Computed values

| Compound | Symmetry | Theory | Remark | Formation energy per atom [eV per atom] |
|---|---|---|---|---|
| In₈P₇As | Cm | r²SCAN+rVV10 | doubtful: it includes the strain energy of another functional's geometry | -0.35 |
| TaWN2 | P-3m1 | PW91 | doubtful: it includes the strain energy of another functional's geometry | -0.79 |